DFT results

Crystal	Symmetry	Case	Theory	Remark	Energy of substitution [eV]
Cd₇HgS₆Te₂	#156	As-for-S substitution (site 1 of 6), 1 in 18	r2SCAN+SOC	doubtful: it includes the strain energy of another functional's geometry	2.17
Nb6PtAl	Pm-3	Zn substituting for Al, 1 in 4	r2SCAN meta-GGA	-	0.73
In₃Al₂As₅ (indium aluminum arsenide)	#119	Ge-for-In substitution (site 2 of 2), 1 in 9	HSE06 hybrid DFT	-	1.51
1T-SiTe₂	#164	Bi-for-Te substitution, 1 in 36	rVV10	-	0.48
LiNi2P2	I4/mmm	Cd substituting for Li, 1 in 5	HSE06 hybrid DFT	doubtful: it includes the strain energy of another functional's geometry	1.61
palmierite-type Sr₃V₂O₈	-	Ta-for-vanadium substitution, 1 in 4	r2SCAN meta-GGA	-	-0.33
CsPbBr₃ (cesium lead bromide)	#63	Se-for-Br substitution (4-fold site), 1 in 18	r2SCAN meta-GGA	doubtful	2.50
Cd₄SSeTe₂	#38	I-for-Se substitution, 1 in 4	DFT-LDA	doubtful: it includes the strain energy of another functional's geometry	0.49
CaSc₂MoO₆ (calcium scandium molybdenum oxide)	#146	Cl-for-O substitution (4-fold site), 1 in 24	GGA-PBEsol	-	3.47
majindeite (Mg₂Mo₃O₈)	-	Ga-for-Mg substitution (6-fold site), 1 in 4	r2SCAN meta-GGA	doubtful: this method may have relaxed the cell to another structure than the given one	2.31
Zr5Si3	Fmmm	Ga substituting for Si (9-fold site), 1 in 12	MS1	doubtful: it includes the strain energy of another functional's geometry	0.61
galena (PbS)	#225	N-for-S substitution, 1 in 16	TPSS	doubtful: it includes the strain energy of another functional's geometry	3.68
intermetallic VIr₃	#221	Pt-for-vanadium substitution, 1 in 8	PET-OMat-S (machine-learned potential)	-	2.40
anti-CdI2-type Ta₂C	-	Re-for-Ta substitution, 1 in 18	AM05	doubtful: it includes the strain energy of another functional's geometry	1.16
zinc-blende ZnS	-	Ti-for-Zn substitution, 1 in 16	vdW-DF	doubtful: it includes the strain energy of another functional's geometry	0.02
Cs₂MoBr₆ (cesium molybdenum bromide)	#225	Te-for-Br substitution, 1 in 24	AM05	doubtful: it includes the strain energy of another functional's geometry	1.54